[r²SCAN] Si [Fd-3m, no. 227], ordered alloy with carbon at a site fraction x = 1/32 on the silicon sublattice, I-43m Si31C cell, zero net charge, (111)[11-2] shear deformation with all other strains free to relax: true shear stress (at 21% shear strain) = 8.17 GPa, true shear stress (at 24.5% shear strain) = 8.66 GPa, true shear stress (at 28% shear strain) = 9.14 GPa, true shear stress (at 31.5% shear strain) = 9.24 GPa, true shear stress (at 35% shear strain) = 9.14 GPa, true shear stress (at 38.5% shear strain) = 9.24 GPa
[RPBE] AlN [P63mc], wurtzite structure, in shear on (0001) along [2-1-10], other stresses relaxed: true shear stress (at 21% shear strain) = 17.3 GPa, true shear stress (at 24.5% shear strain) = 18.1 GPa, true shear stress (at 26.3% shear strain) = 18.2 GPa, true shear stress (at 28% shear strain) = 18.1 GPa, true shear stress (at 29.8% shear strain) = 17.8 GPa, true shear stress (at 31.5% shear strain) = 17.1 GPa